First-principles data

* MgHg₂Zn₃S₆ (P3m1, No. 156), at a pressure of 1 GPa: PET-MAD-S 1.6 (machine-learned potential) (remark: without LO-TO splitting) highest phonon wavenumber at q = 0 (without LO–TO splitting) 396 cm-1
* LaAg₂Zn (R3̄m, No. 166), lattice fixed to that of SrAg₂Zn: DFT (r2SCAN) mean nearest-neighbor separation 2.865 Å, average distance from the La site to its 14 nearest neighbors 3.516 Å